Simulation summary

r2SCAN+rVV10 predicts that an unsupported (100) film of bct (P42/mnm) AlN, 6 cation layers thick (orientation referred to a 5.3 Å × 5.3 Å × 3.1 Å cell, 2×1 periodic cell, after adsorption of 2 H2O per 33 Å² on each face) (remark: not checked against measurements) has a surface stress along the cell's 6.19 Å edge (positive if tensile) of 2.55 N/m, a surface stress perpendicular to the cell's 6.19 Å edge (positive if tensile) of 3.15 N/m and a magnitude of the shear surface stress along the cell's 6.19 Å edge of 0.34 N/m.